a (100)-oriented NaMnSb surface in P4/nmm, No. 129 (8.7-Å-thick slab) was studied in MACE-MPA-0 (machine-learned potential) (remark: not the ground state), where its surface energy γ equals 0.6 J/m2.
a (001)-oriented rutile GeO2 surface in P4_2/mnm, No. 136 (4.4-Å-thick slab) was studied in PBEsol (remark: doubtful: it includes the strain energy of another functional's geometry), where its surface energy γ equals 2.6 J/m2.
Within LDA, a (11-20)-oriented Al2CO surface in P-6m2, No. 187 (5.1-Å-thick slab) is found to have a surface energy γ of 1.5 J/m2.
Within PET-MAD-S 1.6+D3(BJ) (machine-learned potential), a (111)-oriented antifluorite Mg2Ge surface in Fm-3m, No. 225 (3.7-Å-thick slab) is found to have a surface energy γ of 0.8 J/m2.
Within PBE, a (010)-oriented Sc3In2N5 surface in Immm, No. 71 (4.6-Å-thick slab) (remark: doubtful: it includes the strain energy of another functional's geometry) is found to have a surface energy γ of 0.8 J/m2.
Within CHGNet 0.3.0 (machine-learned potential), a (0001)-oriented Pb3Sn surface in P6_3/mmc, No. 194 (8.5-Å-thick slab) is found to have a surface energy γ of 0.2 J/m2.
a (010)-oriented CdBiS2Br surface in C2/m, No. 12 (8.0-Å-thick slab) was studied in r2SCAN, where its surface energy γ equals 0.3 J/m2.
Within PBE, a (010)-oriented InAl2P3 surface in Imm2, No. 44 (12.0-Å-thick slab) is found to have a surface energy γ of 0.9 J/m2.